Simulation summary

r²SCAN predicts that Ti8SiC3 (R-3m, No. 166) (-1.2% biaxial strain in the (10-10) plane) has a volume of 14.6 A^3/atom.
BEEF-vdW predicts that WMn2GaB4 (Pmmm, No. 47) has a volume of 9.4 A^3/atom.
PBEsol gives NbRuCoAl (Pmmm) a volume of 13.6 A^3/atom.
optPBE-vdW gives ScCu4As2 (P42/mnm, No. 136) a volume of 15.2 A^3/atom.
HSE06 gives Ba6Mo2N6O (R-3, No. 148) a volume of 22.2 A^3/atom.
PBEsol predicts that Pb3ZnSe3Te (Pmm2, No. 25) has a volume of 35.4 A^3/atom.
r²SCAN predicts that VMnGa (I4mm, No. 107) has a volume of 12.5 A^3/atom.
r²SCAN gives RuPd3Ge4 (Pm) a volume of 15.7 A^3/atom.